DFT results

## VTa2NbC4 [Pmm2], -0.75% uniaxial strain along [100]
PET-OMAD-S (machine-learned potential) results
ΔE vs. the undeformed cell: 0.685 meV atom⁻¹
uniaxial stress (tension positive): -2.831 GPa

## SnHfS<sub>2</sub>Se<sub>2</sub>, isolated sheet, +1% uniaxial strain along a shortest lattice vector
PBE results
ΔE vs. the undeformed cell: 0.752 meV atom⁻¹
2D uniaxial stress σ (positive in tension): 0.634 N/m

## orthorhombic Sn<sub>2</sub>In<sub>3</sub>Pt<sub>3</sub> [Pmm2], -1% biaxial strain in the (100) plane
PBE results
remark: doubtful: the k-mesh, or the interpolation on it, may be too coarse
ΔE vs. the undeformed cell: 1.422 meV atom⁻¹
average in-plane normal stress (+ tensile, − compressive): -0.640 GPa

## trigonal SnHfS<sub>4</sub> [P-3m1], +1.6% uniaxial strain along [11-20], other dimensions held
PET-OMAD-S+D3(BJ) (machine-learned potential) results
ΔE vs. the undeformed cell: 2.236 meV atom⁻¹
uniaxial stress (tension positive): 2.124 GPa

## Al3P2As [P3m1], +0.75% biaxial strain in the (10-10) plane
PET-MAD-S 1.6 (machine-learned potential) results
ΔE vs. the undeformed cell: 1.265 meV atom⁻¹
average in-plane normal stress (+ tensile, − compressive): 1.201 GPa

## rhombohedral Re<sub>3</sub>MoS<sub>4</sub>Te<sub>4</sub> [R3m], +3% biaxial strain in the (0001) plane, other dimensions held
SevenNet-l3i5 (machine-learned potential) results
ΔE vs. the undeformed cell: 13.65 meV atom⁻¹
average in-plane normal stress (+ tensile, − compressive): 3.116 GPa

## tetragonal ordered In<sub>0.5</sub>Ga<sub>0.5</sub>N [P-4m2], +1.8% shear strain between [110] and [001]
RPBE results
ΔE vs. the undeformed cell: 1.409 meV atom⁻¹
τ: 1.780 GPa

## monoclinic Cd<sub>4</sub>CaBaSb<sub>4</sub> [P2/m], +4.5% uniaxial strain along [010], other dimensions held
PET-OMat-S (machine-learned potential) results
ΔE vs. the undeformed cell: 12.10 meV atom⁻¹
uniaxial stress (tension positive): 2.607 GPa

## orthorhombic Nb<sub>5</sub>TaN<sub>6</sub> [Pmm2], -1% uniaxial strain along [100]
MACE-MPA-0 (machine-learned potential) results
ΔE vs. the undeformed cell: 1.771 meV atom⁻¹
uniaxial stress (tension positive): -5.190 GPa

## rhombohedral Al<sub>4</sub>GaPAs<sub>4</sub> [R3m], -2% biaxial strain in the (0001) plane
r2SCAN results
ΔE vs. the undeformed cell: 10.30 meV atom⁻¹
average in-plane normal stress (+ tensile, − compressive): -3.810 GPa

## HgZn2Sn3P6 [P-4m2], +3% biaxial strain in the (001) plane
PBE results
ΔE vs. the undeformed cell: 11.77 meV atom⁻¹
average in-plane normal stress (+ tensile, − compressive): 2.543 GPa

## Sn2GeTe3 [P-3m1], +2% biaxial strain in the (11-20) plane
PBE results
remark: doubtful
ΔE vs. the undeformed cell: 6.826 meV atom⁻¹

## hexagonal Al<sub>3</sub>TaHfC<sub>4</sub> [P-6m2], +1.6% uniaxial strain along [1-100]
SevenNet-l3i5 (machine-learned potential) results
ΔE vs. the undeformed cell: 2.374 meV atom⁻¹
uniaxial stress (tension positive): 4.164 GPa

## tetragonal LaOCl, +3% biaxial strain in the (001) plane
AM05 results
ΔE vs. the undeformed cell: 12.91 meV atom⁻¹
average in-plane normal stress (+ tensile, − compressive): 3.426 GPa

## tetragonal Ti<sub>2</sub>SrBaO<sub>6</sub> [P4mm], +3% biaxial strain in the (001) plane, other dimensions held
PBEsol results
ΔE vs. the undeformed cell: 26.54 meV atom⁻¹
average in-plane normal stress (+ tensile, − compressive): 10.82 GPa

## monoclinic CuCo<sub>7</sub>Ta<sub>4</sub> [C2/m], -1% biaxial strain in the (100) plane
MACE-MPA-0 (machine-learned potential) results
ΔE vs. the undeformed cell: 2.946 meV atom⁻¹
average in-plane normal stress (+ tensile, − compressive): -3.736 GPa

## trigonal NbTaCN [P3m1], +2.4% biaxial strain in the (0001) plane, other dimensions held
PET-OMAD-S (machine-learned potential) results
ΔE vs. the undeformed cell: 23.23 meV atom⁻¹
average in-plane normal stress (+ tensile, − compressive): 10.76 GPa

## O3-NiLiO<sub>2</sub>, +1.5% biaxial strain in the (0001) plane, other dimensions held
PET-OMat-S (machine-learned potential) results
ΔE vs. the undeformed cell: 3.734 meV atom⁻¹
average in-plane normal stress (+ tensile, − compressive): 4.413 GPa

## SnSb2O6 [R3], +1% uniaxial strain along [11-20]
LDA results
ΔE vs. the undeformed cell: 0.129 meV atom⁻¹
uniaxial stress (tension positive): 0.282 GPa

## Li4H4SeSO10 [P1], +1% uniaxial strain along [100]
PBEsol results
ΔE vs. the undeformed cell: 0.041 meV atom⁻¹
uniaxial stress (tension positive): 0.438 GPa

## 4H-Ge [P63/mmc], +3.38% shear strain between [1-100] and [0001]
Tersoff (force field) results
ΔE vs. the undeformed cell: 4.304 meV atom⁻¹
τ: 1.792 GPa

## WMnCo2P2 [Pmn21], +3% biaxial strain in the (100) plane
MACE-MPA-0 (machine-learned potential) results
ΔE vs. the undeformed cell: 15.01 meV atom⁻¹
average in-plane normal stress (+ tensile, − compressive): 6.516 GPa

## trigonal Na<sub>2</sub>SO [P31m], -2% biaxial strain in the (0001) plane
MACE-MPA-0 (machine-learned potential) results
ΔE vs. the undeformed cell: 3.277 meV atom⁻¹
average in-plane normal stress (+ tensile, − compressive): -1.502 GPa

## EuGe2-type CaSi<sub>2</sub> [P-3m1], -2.25% biaxial strain in the (11-20) plane, other dimensions held
PBEsol results
remark: doubtful
ΔE vs. the undeformed cell: 10.52 meV atom⁻¹